Simulation summary

We ran r²SCAN ΔSCF on r²SCAN+rVV10 geometries on a surface Cu atom (bonded to 9 Cu, and to Br of the adsorbate; level with the adsorbate-free surface's top heavy atom; one of 4 alike) beside intact adsorbed AlBr3 on bare Cu(111) (coverage 1.14 per nm²) (remark: its lab check passed, but had no case like this) and found that its core-level Cu 2p3/2 binding energy (from the Fermi level, calibrated to one measured line) is 932.57 eV, its core-level Cu 2p3/2 binding-energy shift (relative to the substrate's own line) is -0.23 eV, its initial-state part of the Cu 2p3/2 shift (relative to the substrate's own line) is -0.38 eV and its final-state (screening) part of the Cu 2p3/2 shift (relative to the substrate's own line) is 0.15 eV.